DFT results

BaCaNi in P21/m, -1% uniaxial strain along [100] by DFT (r2SCAN) -> frequency of the lowest Γ-point optical mode (negative values denote imaginary frequencies) 46.15 cm^-1
ZnCd2MgS4 in No. 160 by DFT (PBEsol) -> frequency of the lowest Γ-point optical mode (negative values denote imaginary frequencies) 34.45 cm^-1, mean clamped-ion dielectric constant 5.702, mean long-wavelength refractive index 2.388
SbRh3 in No. 221, -1.2% (001) biaxial strain by DFT (PBEsol) -> frequency of the lowest Γ-point optical mode (negative values denote imaginary frequencies) 120.5 cm^-1
PtMo in No. 38 by DFT (r2SCAN) -> frequency of the lowest Γ-point optical mode (negative values denote imaginary frequencies) 114.8 cm^-1
Y2Ga2AlSb5 in R3m by PET-MAD-S 1.6 (machine-learned potential) -> frequency of the lowest Γ-point optical mode (negative values denote imaginary frequencies) -40.21 cm^-1
GaAgY in No. 194 by DFT (PBEsol) -> frequency of the lowest Γ-point optical mode (negative values denote imaginary frequencies) 45.46 cm^-1
CsMg4PAs2 in P4/mmm, +2% biaxial strain in the (100) plane by DFT (r2SCAN) -> frequency of the lowest Γ-point optical mode (negative values denote imaginary frequencies) 33.57 cm^-1, mean clamped-ion dielectric constant 6.137, mean long-wavelength refractive index 2.477
L12 TiIr3 in Pm-3m, +1% biaxial strain in the (001) plane by hybrid DFT (HSE06) -> frequency of the lowest Γ-point optical mode (negative values denote imaginary frequencies) 128.1 cm^-1